Calculated properties

When dissociation of adsorbed Rh(cyclo[CCHCHCHCH])(C2H4)2 into Rh(C2H4)2* and cyclo[CCHCHCHCH]* on Rh(111) is calculated with harmonic transition-state theory on r²SCAN+rVV10//rev-vdW-DF2 (remark: the same calculation in rev-vdW-DF2 missed its lab check on barriers; an adsorbate's ring lies on the surface, and has nearly left its metal; the saddle has no imaginary mode on a rigid slab; the slab's lower magnetic state isn't used), the log10 of the rate constant of the forward reaction in s⁻¹ at 200 °C is 6.2, the log10 of the rate constant of the forward reaction in s⁻¹ at 300 °C is 7.4 and the log10 of the rate constant of the forward reaction in s⁻¹ at 400 °C is 8.2.

We ran harmonic transition-state theory on RPBE//rev-vdW-DF2 on the reaction Cu(hfac)2* + H* → Cu(hfac)* + Hhfac* on Al/Cu-terminated θ-CuAl2(101) (Hhfac: hexafluoroacetylacetone (enol), hfac: hexafluoroacetylacetonate) (remark: a bond is so stretched that an adsorbate may be little more than its pieces; the barrier may be far too high, as the path may not begin at the reactant's lowest pose; only an estimate, as no saddle converged) and found that its log10(kf/s⁻¹) at 200 °C, per site at unit coverages is 0.8, its log10(kf/s⁻¹) at 300 °C, per site at unit coverages is 3.1 and its log10(kf/s⁻¹) at 400 °C, per site at unit coverages is 4.7.

We ran harmonic transition-state theory on rev-vdW-DF2 on the reaction RuCl2(CO)3* → RuCl(CO)3* + Cl* on Ru(0001) precovered with 3.9 C2H5 per nm² (1.02 nm² cell) (remark: this method missed its lab check on clean surfaces' barriers; the saddle has no imaginary mode on a rigid slab; the layer rearranges into a higher form than its reference, and a lower one may exist; may be too fast, as any rise to the separated fragments isn't counted) and found that its log10 of the rate constant of the forward reaction in s⁻¹ at 200 °C is 8.8, its log10 of the rate constant of the forward reaction in s⁻¹ at 300 °C is 9.4, its log10 of the rate constant of the forward reaction in s⁻¹ at 400 °C is 9.8 and its log₁₀ of the reaction probability per gas-surface collision at 300 °C, without blocking by the layer is 0.0.

When the reaction Ni(dmap)2* → Ni(CH3N(CH3)CH2C(CH3)O)(dmap)* + H* on Al/Ni-terminated NiAl(110) precovered with 11.0 H per nm² (1.64 nm² cell, dmap: 1-dimethylamino-2-propoxide) is calculated with harmonic transition-state theory on rev-vdW-DF2 (remark: this method missed its lab check on clean surfaces' barriers; the saddle has no imaginary mode on a rigid slab; may be too fast, as any rise to the separated fragments isn't counted), the log10 of the rate constant of the forward reaction in s⁻¹ at 200 °C is -4.1, the log10 of the rate constant of the forward reaction in s⁻¹ at 300 °C is -1.3 and the log10 of the rate constant of the forward reaction in s⁻¹ at 400 °C is 0.6.

We ran harmonic transition-state theory on rev-vdW-DF2 on the reaction IrO(EtCp)* → Ir(EtCp)* + O* on Ir(111) (remark: this method missed its lab check on barriers; an adsorbate's ring lies on the surface, and has nearly left its metal) and found that its log10 of the rate constant of the forward reaction in s⁻¹ at 200 °C is 8.4, its log10 of the rate constant of the forward reaction in s⁻¹ at 300 °C is 9.4 and its log10 of the rate constant of the forward reaction in s⁻¹ at 400 °C is 10.1.

When the reaction CH3CHCH2* → CH3CHCH* + H* on Al-terminated Ni2Al3(10-11) is calculated with harmonic transition-state theory on optB88-vdW//rev-vdW-DF2 (remark: the same calculation in rev-vdW-DF2 missed its lab check on barriers), the log10 of the rate constant of the forward reaction in s⁻¹ at 200 °C is 1.2, the log10 of the rate constant of the forward reaction in s⁻¹ at 300 °C is 3.4, the log10 of the rate constant of the forward reaction in s⁻¹ at 400 °C is 4.9, the log10(k_rev/s⁻¹) at 300 °C, per site at unit coverages is 5.3 and the log10 of the fraction of gas-phase collisions with the surface that lead to reaction at 300 °C is -0.3.

We ran harmonic transition-state theory on RPBE//rev-vdW-DF2 on the reaction Co(iPr-amd)2* → Co(iPr-amd)* + iPr-amd* on Co/Si-terminated CoSi2(110) (iPr-amd: N,N'-diisopropylacetamidinate) (remark: the surface itself rearranges; may be bound too weakly, as this method favours another spin; DFT didn't follow the whole path; further bonds break past the saddle; the reactant is unbound in this method, so this means little) and found that its log10 of the rate constant of the forward reaction in s⁻¹ at 200 °C is 8.2, its log10 of the rate constant of the forward reaction in s⁻¹ at 300 °C is 9.0 and its log10 of the rate constant of the forward reaction in s⁻¹ at 400 °C is 9.6.

When Mo((CH3)3CN)2(N(CH3)2)2* → Mo((CH3)3CN)2(N(CH3)2)* + N(CH3)2* on Mo(110) at an B precoverage of 24.0 nm⁻² (1.75 nm² cell) is calculated with harmonic transition-state theory on optB88-vdW//rev-vdW-DF2 (remark: the same calculation in rev-vdW-DF2 missed its lab check on clean surfaces' barriers; the search may have missed a lower arrangement of the layer; may be too fast, as any rise to the separated fragments isn't counted), the log10 of the rate constant of the forward reaction in s⁻¹ at 200 °C is 9.7, the log10 of the rate constant of the forward reaction in s⁻¹ at 300 °C is 10.3 and the log10 of the rate constant of the forward reaction in s⁻¹ at 400 °C is 10.7.